Task: estimate the DFT-PBEsol result for BaSrTaNbO₇ (No. 1) (remark: doubtful: it relaxed to a cell whose proportions differ from the given one's by over 8%).
Answer: formation energy from the elements -2.95 eV/atom

Task: estimate the r²SCAN+rVV10 result for Sn₂SSeTe₂ (No. 156) (remark: doubtful: it relaxed to a cell whose proportions differ from the given one's by over 8%).
Answer: formation energy from the elements -0.27 eV/atom